DFT results

When Mg2STe (space group P-4m2) is calculated with HSE06, the density is 3.124 g/cm³ and the mean distance to the nearest neighbour is 2.565 Å. When SbAlPAs (space group Pmm2) is calculated with r2SCAN, the density is 4.123 g/cm³, the mean distance to the nearest neighbour is 2.526 Å, the lattice constant a is 3.939 Å, the lattice constant b is 3.959 Å, the lattice constant c is 13.15 Å and the mean distance from the Sb site to its 4 nearest neighbours is 2.729 Å.